Calculated properties

| crystal | system | method | zero-point correction to the barrier height measured from the adsorbed reactants [eV] | ΔZPE (separated reactants → transition state) [eV] | ZPE correction to E_ads (before reaction) [eV] | ΔZPVE from isolated reactants to isolated products [eV] |
|---|---|---|---|---|---|---|
| H-covered Si(111) | reaction SiCl4(g) + H* → SiCl3* + HCl(g) (exchange with a surface group; the two bonds swap partners) at a surface Si atom, 1.15 nm² cell | r²SCAN+rVV10 | -0.09 | -0.08 | 0.01 | -0.05 |